hexagonal GaN, complex formed by a H interstitial defect and Li on the Ga site (H_i–Li_Ga), charge +1, spin 1, about Cs symmetry, nucleus: Ga with 4 N at 1.93 to 1.95 Å, 1.95 Å from the atom with the most spin, mean of 2 alike, the higher in isotropic coupling's size of 2 such; DD-PBE0 on HSE06 geometries; ⁶⁹Ga quadrupolar coupling constant C_Q: 13.6 MHz; Voronoi spin population of the atom: -0.005 electrons